Calculated properties

Crystal; Symmetry; Case; Method; Remark; Result
K2Se3; #36; under biaxial strain of -3% in the (010) plane, other dimensions fixed; LDA; -; frequency of the lowest Γ-point optical mode (negative values denote imaginary frequencies) 65.09 1/cm
Hf2ZrTiSi4; #6; (010) plane strained biaxially by +1.6%; WC; -; electronic DOS in a window of about ±0.2 eV centered on the Fermi energy 0.291 states/eV per atom
PtZnSeTe; P4/mmm; -; optB88-vdW; -; formation energy from the elements -0.20 eV/atom
Mn2CoNiSb2; #160; (11-20) plane strained biaxially by -0.8%; PBE; -; net magnetization 1.17 μ_B/atom
Pd4GeSi3; R3; -; PET-OMat-S (machine-learned potential); -; frequency of the lowest Γ-point optical mode (negative values denote imaginary frequencies) 66.72 1/cm
Hf2Mo2CN; Cmmm; -; PBEsol; -; computed bandgap 0.00 eV
NiTa2O6; #2; (001) plane strained biaxially by +2%; r²SCAN; -; net magnetization 0.22 μ_B/atom
SnSi2CGe2; P3m1; -; PET-OMat-S (machine-learned potential); -; formation energy from the elements 0.42 eV/atom
HfV3; #47; at the lattice parameters of HfTi3; PBE; -; "mean NN distance 2.603 angstrom; average nearest-neighbor distance at the 12-coordinate V site 2.951 angstrom"
HfNiGe; #129; at the lattice parameters of PdNiGe; PBE; -; computed bandgap 0.00 eV
NaY2ScS4; #12; -; PBE; -; "shortest bond length from Na to its first coordination sphere 2.755 angstrom; largest Na–ligand distance in the first coordination shell 2.788 angstrom"
RhCo5Al6; P4/mmm; -; r²SCAN; doubtful; electronic DOS in a window of about ±0.4 eV centered on the Fermi energy 0.368 states/eV per atom